Simulation summary

| Crystal | Space group | experimental value | Functional | ΔHf [eV per atom] |
|---|---|---|---|---|
| trigonal La₂PtGeI₂ | P3m1, No. 156 | - | r²SCAN+D4 | -1.5 |
| hexagonal ScPdZn | P-62m, No. 189 | - | r2SCAN | -0.7 |
| orthorhombic KH₂SI | Pmma, No. 51 | - | r²SCAN+rVV10 | -0.8 |
| tetragonal Nd₂SbTe₃ | P4₂/nmc, No. 137 | - | r²SCAN+rVV10 | -1.5 |
| orthorhombic Sc₂HfSe₄ | Cmmm, No. 65 | - | PBEsol | -1.6 |
| tetragonal WOCl₄ | I4, No. 79 | formation enthalpy = -671 kJ/mol (298 K) | r²SCAN+D4 | -1.4 |
| rhombohedral CsMnCrBr₆ | R3, No. 146 | - | r²SCAN+U+rVV10 | -1.2 |
| CsZrIBr6 | P-1 | - | r²SCAN+rVV10 | -1.4 |
| BeHfF6 | P1 | - | rev-vdW-DF2 | -3.6 |
| Sn3Te2I2 | R-3m | - | r2SCAN | -0.4 |
| orthorhombic Na₅AgTe₃ | Imm2, No. 44 | - | PBEsol | -0.7 |
| cubic RbBa₃Bi₄O₁₂ | Im-3m, No. 229 | - | r2SCAN | -1.8 |